Computed values

formula	system	theory	remark	quadrupole coupling C_Q of ¹⁷O [MHz]
amorphous InGaZnO4 of low density (5.53 g/cm³)	O atom (bonded to 3 In; 3.96 Å from the defect) at interstitial H (charge -1; as a hydroxyl; nearest metals In at 2.5 Å, In at 2.7 Å, Ga at 2.9 Å, In at 3.0 Å and Ga at 3.0 Å)	LAK on r2SCAN geometries	such values missed their lab check; a learned potential made the glass; it may ionize in a larger cell; metals trap two of the electrons, and in HSE06 such forms are almost never as stable as charge +1	4.21